Computed values

a threefold-coordinated Ga with a dangling bond, bonded to two As and one O, near the interface of Al2O3 on the cation-terminated In0.5Ga0.5As(001) surface (0.5 Å into the In0.5Ga0.5As from interface 2, the lower cation-terminated (001) face of In0.5Ga0.5As against Al2O3, total charge +1, reaction: Ga-H → bare Ga + H in a nearby bond) was studied in r2SCAN (remark: one path at one site in one model; the bonds that change differ from those named; the products have a lower arrangement; not checked against measurements), where its energy of the final state relative to the neutral passivated site alone and a hole at the valence edge of In0.5Ga0.5As equals 1.04 eV.